{"formula": "amorphous HfO₂ surface with 6.7 F atoms per nm²", "case": "HfCl4 adsorbed on a full inhibitor layer of aniline (bound by aniline → aniline*; 3.3 per nm²), less one molecule per cell,, 1.19 nm² periodic slab, gas held at 10 Pa", "xc": "transition-state theory on rev-vdW-DF2//r2SCAN+rVV10", "remark": "not checked against measurements; it binds more strongly between the inhibitors; one patch of a glass that a learned potential made; the slab has a lower form; with estimated vibrations", "log10 of the equilibrium fractional coverage by the intact molecule, ignoring reactions (250 °C)": -4.6}
{"formula": "clean TiN(100)", "case": "Si2Cl6 adsorbed on a full inhibitor layer of butanethiol (bound by BuSH → C4H9S* + ½ H2; 5.6 per nm²), less one molecule per cell,, 1.78 nm² periodic slab, gas held at 10 Pa", "xc": "transition-state theory on r2SCAN+rVV10", "remark": "not checked against measurements; the reference layer relaxed to a lower form; with estimated vibrations", "log10 of the equilibrium fractional coverage by the intact molecule, ignoring reactions (400 °C)": -10.6}